Co2Ni3Cu2 (I4mm), neutral Co vacancy (next to 4 Co and 8 Ni), 35-atom cell / BEEF-vdW / electronic DOS in a window of about ±0.4 eV centered on the Fermi energy 1.012 states/eV per atom / spin polarisation near the Fermi level -62.99 % / cell spin magnetic moment 23.59 μB / largest atomic spin magnetic moment 1.743 μB
hexagonal LaPd$_{2}$Ga (P6$_{3}$/mmc), (10$\bar{1}$0) face, t$_{film}$ = 7.6 Å / HSE06 (remark: doubtful: it includes the strain energy of another functional's geometry) / γ$_{surf}$ 1.3 J/m²
Ta3Al2C (P4132), Be substituting for Al, 12.5% Be / r2SCAN / calculated highest occupied to lowest unoccupied eigenvalue gap 0.000 eV
Ta4AlC3 (P63/mmc), Ru substituting for Ta (6-fold site), 3.12% Ru / PBEsol / electronic DOS in a window of about ±0.4 eV centered on the Fermi energy 0.328 states/eV per atom
tetragonal Mg$_{8}$La (I4/mmm), (110) face, t$_{film}$ = 20.3 Å / LDA (remark: doubtful: it includes the strain energy of another functional's geometry) / γ$_{surf}$ 0.8 J/m²
monoclinic ordered Si$_{1.5}$Ge$_{0.5}$C (P2), bismuth dopant on a germanium site, 1 of 4 replaced / LDA / electronic DOS in a window of about ±0.4 eV centered on the Fermi energy 0.090 states/eV per atom
orthorhombic NbWB (Cmcm), (001) face, t$_{film}$ = 4.7 Å / r2SCAN+SOC / γ$_{surf}$ 3.8 J/m²
D019 WIr3 (P63/mmc), Zr substituting for W, 1 in 6 / N12 / electronic DOS in a window of about ±0.4 eV centered on the Fermi energy 0.526 states/eV per atom
TaMo3S7Se (P3m1), P substituting for S (site 3 of 7), 1 in 28 / HSE06+D3(BJ) / substitution energy E$_{sub}$ 2.5 eV
tetragonal FeNi$_{5}$ (P4/mmm) / EAM (force field) / atomic volume 11 Å^3/atom
cubic HfFePtAl (F$\bar{4}$3m), zinc dopant on an aluminum site, 1 of 8 replaced / r2SCAN / unit-cell parameter a 6.234 angstrom / mean dopant–neighbour distance over the 8 closest atoms 2.727 angstrom / ΔV/V (per-atom volumes) -0.181 %
tetragonal ScZr$_{4}$N$_{5}$ (I4/m), (110) face, t$_{film}$ = 20.3 Å / LDA (remark: doubtful: it includes the strain energy of another functional's geometry) / γ$_{surf}$ 2.6 J/m²
manganese tungsten oxide MnWO4 (Cmcm), neutral hydrogen interstitial (H_i), 36-atom supercell, elemental reference states / HSE06 (remark: not the ground state) / defect formation energy 1.3 eV
rhombohedral MgSc$_{2}$O (R3m), (11$\bar{2}$0) face, t$_{film}$ = 8.0 Å / r2SCAN / average nearest-neighbor distance 2.371 angstrom / film thickness measured between the outermost atomic centers 6.530 angstrom / shortest interatomic distance d$_{min}$ 2.016 angstrom
tetragonal Sc$_{2}$SbTe (P4/mmm), (110) face, t$_{film}$ = 5.8 Å / HSE06 (remark: doubtful: it includes the strain energy of another functional's geometry) / γ$_{surf}$ 0.4 J/m²
MoRu2Co (P-6m2), (11-20) surface, 5.4 Å film / PBEsol / workfunction 4.4 eV
LiTlHgTe2 (C2/m), (001) surface, 9.1 Å film / HISS / VBM depth below vacuum 5.4 eV
trigonal Co$_{2}$AlSi$_{2}$ (P$\bar{3}$m1), palladium dopant on a cobalt site, 1 of 12 replaced / PBEsol / substitution energy E$_{sub}$ 0.5 eV
MgHgS2 (Cm) / HSE06 / unit-cell parameter a 13.59 angstrom / lattice parameter b 4.113 angstrom / length of lattice vector c 7.045 angstrom / density ρ 4.954 g/cm³ / average nearest-neighbor distance 2.478 angstrom / cell angle beta (conventional cell) 100.3 deg
monoclinic ZrTaO$_{4}$ (P2$_{1}$/c) / HSE06 / calculated energy gap 0.0 eV
MgY3Rh8 (Cm), neutral Rh-on-Y antisite (next to 3 Mg, 12 Rh and 1 Y), 36-atom cell / N12 / electronic DOS in a window of about ±0.4 eV centered on the Fermi energy 0.940 states/eV per atom
hexagonal LaCo$_{2}$ (P6/mmm), (11$\bar{2}$0) face, t$_{film}$ = 7.8 Å / HSE06 (remark: doubtful: the cells may be in different spin or electronic states, so their differences needn't come from the stated change) / electronic DOS in a window of about ±0.2 eV centered on the Fermi energy 0.365 states/eV per atom / spin polarisation near the Fermi level 39.69 % / largest atomic spin magnetic moment 1.999 μB
rhombohedral Mg$_{4}$Cu$_{2}$Zn (R$\bar{3}$m), (0001) face, t$_{film}$ = 14.1 Å / r2SCAN+D3(BJ)-ATM / γ$_{surf}$ 1.0 J/m²
trigonal Ba$_{6}$PtSb$_{2}$ (P31m) / HSE06 / electronic DOS in a window of about ±0.4 eV centered on the Fermi energy 0.752 states/eV per atom
hexagonal Nb$_{4}$ZnSnC$_{2}$ (P$\bar{6}$m2) / r2SCAN+D3(BJ) / atomic volume 15 Å^3/atom
tetragonal Pd$_{3}$Al (P4/mbm) / PBEsol / unit-cell parameter a 5.385 angstrom / length of lattice vector c 7.870 angstrom
tetragonal SrYSb (I4/mmm), (001) face, t$_{film}$ = 8.6 Å / optPBE-vdW (remark: doubtful: it includes the strain energy of another functional's geometry) / γ$_{surf}$ 0.4 J/m²
As2OSeS (C2/m) / HSE06+D3 (remark: doubtful: the cell and its end members may not have kept one structure) / E$_{mix}$ (ref. As$_{2}$OS$_{2}$ and As$_{2}$OSe$_{2}$, both C2/m) -3.955 meV per atom
LaTl5S4 (C2/m), (100) surface, 16.6 Å film / OFR2 (remark: doubtful: it includes the strain energy of another functional's geometry) / γ$_{surf}$ 0.1 J/m²
rhombohedral La$_{2}$PtAl (R3m), (11$\bar{2}$0) face, t$_{film}$ = 13.6 Å / MACE-MPA-0 (machine-learned potential) / γ$_{surf}$ 0.9 J/m²
rhombohedral LuLaO$_{2}$ (R$\bar{3}$m), neutral hydrogen interstitial, 28-atom supercell / PBEsol / electronic DOS in a window of about ±0.4 eV centered on the Fermi energy 0.279 states/eV per atom
NbRhCuIn (F-43m), Hf substituting for Nb, 1 in 8 / HSE06 (remark: doubtful: it includes the strain energy of another functional's geometry) / substitution energy E$_{sub}$ -0.7 eV